We ran DFT (r2SCAN) on an O atom (neighbours Zn at 1.94 Å (which has 4 O), Zn at 1.99 Å (4 O), Zn at 2.02 Å (4 O), Zn at 2.06 Å (5 O); 2.35 Å from the defect) at interstitial H (charge 0; as H on metal; nearest metals Zn at 1.7 Å, Zn at 1.8 Å, Zn at 1.9 Å, Zn at 2.8 Å and Zn at 3.5 Å) in gallium zinc oxide (amorphous, 1 Ga per 2 Zn) (remark: a learned potential made the glass; the structure isn't a minimum in HSE06; this form is never the stable one in HSE06) and found that its s-orbital spin population in the atom's PAW sphere is 0.006 electrons and its p-projected spin density integrated over the atomic PAW sphere is 0.126 electrons.